{"formula": "tetragonal Li6Mg5In4Cl20", "sg": "I4/mmm", "xc": "r2SCAN+rVV10", "net magnetic moment μ [μB/atom]": 0.0}
{"formula": "hexagonal Sr2Au2GaSi", "sg": "P-6m2", "xc": "r2SCAN", "net magnetic moment μ [μB/atom]": 0.0}
{"formula": "tetragonal CaRuGe", "sg": "P4/nmm", "xc": "PBEsol", "net magnetic moment μ [μB/atom]": 0.0}
{"formula": "monoclinic Sc2SeS2", "sg": "C2/m", "xc": "HSE06", "net magnetic moment μ [μB/atom]": 0.0}
{"formula": "tetragonal CsIrAs", "sg": "P4/nmm", "xc": "r2SCAN+rVV10", "net magnetic moment μ [μB/atom]": 0.0}
{"formula": "ThSiO4", "sg": "I41/amd", "xc": "r2SCAN", "net magnetic moment μ [μB/atom]": 0.0}
{"formula": "cubic TcBe2", "sg": "Fd-3m", "xc": "PBE", "net magnetic moment μ [μB/atom]": 0.0}
{"formula": "hexagonal NaBa3Cl7", "sg": "P63", "xc": "r2SCAN+rVV10", "net magnetic moment μ [μB/atom]": 0.0}
{"formula": "monoclinic KInIBr3", "sg": "Pm", "xc": "r2SCAN+rVV10", "net magnetic moment μ [μB/atom]": 0.0}
{"formula": "tetragonal PtZn3P2", "sg": "P-4m2", "xc": "r2SCAN", "net magnetic moment μ [μB/atom]": 0.0}
{"formula": "rhombohedral Sr2GaSbO6", "sg": "R3", "xc": "HSE06", "net magnetic moment μ [μB/atom]": 0.0}
{"formula": "orthorhombic Na2CdGeO4", "sg": "Pmn21", "xc": "r2SCAN", "net magnetic moment μ [μB/atom]": 0.0}